Calculated properties

## TiMo$_6$ in Fmmm
GGA-PBEsol results
θ$_D$ from the mean sound velocity: 442.6 K

## WGe$_2$ in I4/mmm, point defect Au$_{\mathrm{W}}$, 1 in 9
r²SCAN results
lattice parameter a: 3.348 angstrom
cell length c: 8.244 angstrom
⟨d⟩ from the doped site to its 10 NNs: 2.789 angstrom
relative variation of the volume per atom: 2.231 %

## oP10-FeB$_4$, point defect Al$_{\mathrm{Fe}}$, 1 in 8
r²SCAN results
electronic density of states near the Fermi level (within about 0.4 eV): 0.305 states/eV per atom

## Ti$_3$Ru$_4$Zn(11$\bar{2}$0) surface in R$\bar{3}$m, 6.4 Å film
r²SCAN results
surface energy γ: 2.55 J/m2

## SrBi$_2$O$_4$ in C2/m, point defect Zr$_{\mathrm{Bi}}$ (site 2 of 2), 1 in 8
HSE06+D3(BJ) results
remark: doubtful: a hybrid seldom loses a moment, so this one has probably kept a false state from its start
theoretical widest gap in the density of states around E$_F$: 2.651 eV
theoretical gap between the highest occupied and lowest unoccupied levels: 0.000 eV
total spin magnetic moment of the cell: 0.000 Bohr magnetons
largest single-site spin moment (m$_{max}$): 0.000 Bohr magnetons

## Co$_8$FeRu$_5$Ni$_2$ in I$\bar{4}$2m
r²SCAN results
magnetic moment: 1.53 μB/atom

## Cs2PdBi2 in C2/c, Ba substituting for Cs (18-fold site), 1 in 12
r²SCAN+SOC results
theoretical widest gap in the density of states around E$_F$: 0.633 eV
theoretical gap between the highest occupied and lowest unoccupied levels: 0.000 eV

## MgVO$_3$ in Cmcm, point defect Ni$_{\mathrm{Mg}}$, 1 in 6
r²SCAN+rVV10 results
ΔE$_{sub}$: 4.16 eV